At the HSE06 level, GePN<sub>3</sub> [No. 4] shows a calculated smallest valence-to-conduction band separation at the same k-point of 5.52 eV, a calculated E<sub>gap</sub> with SO coupling of 5.47 eV, a mass density of 4.04 g/cm³ and an energy relative to competing phases of 29 meV/atom.
At the r2SCAN level, the (100) surface of K<sub>3</sub>W<sub>2</sub>N<sub>5</sub> [No. 80] (remark: may be polar) shows a surface energy of 0.91 J/m^2.
At the r2SCAN level, an isolated Sb impurity in monoclinic FeGe shows a solution energy of Sb of 0.61 eV, an enthalpy of solution of Sb at saturation of 0.61 eV and a ΔV per Sb atom of 8.4 Å3.
According to r2SCAN+rVV10, Nb<sub>2</sub>Se<sub>2</sub>S [No. 11] has a mean atomic volume of 19.6 Å^3/atom.
According to r2SCAN, BaGa2GeS6 [P1] has a mean atomic volume of 23.7 Å^3/atom.
At the r2SCAN level, the (11-1) surface of NbRh [No. 10] shows a surface energy of 2.41 J/m^2.
At the r2SCAN level, Pt<sub>5</sub>PbSi [No. 123] shows a mean atomic volume of 16.4 Å^3/atom.
According to r2SCAN, Fe<sub>3</sub>AlSi<sub>2</sub> [No. 123] (face: (1 1 0)) has a minimum surface energy among terminations of the (110) plane of 2.22 J/m^2.
According to r2SCAN, Ag<sub>5</sub>SiO<sub>4</sub> [No. 58] has a magnetization M of 0.00 μ_B/atom.
According to r2SCAN, Na<sub>2</sub>Ti<sub>4</sub>O<sub>9</sub> [No. 12] has a static dielectric constant ε<sub>0</sub> of 24.0.
According to r2SCAN+rVV10, the (321) surface of A15 Nb<sub>3</sub>Au has a surface energy of 2.66 J/m^2.
At the the study of adsorption in HSE06+D4 (starting from r2SCAN's structures) level, the (10-14) surface of Hf<sub>2</sub>CN [No. 166] shows an energy of adsorption of hydrogen from D4-corrected HSE06 of 0.19 eV.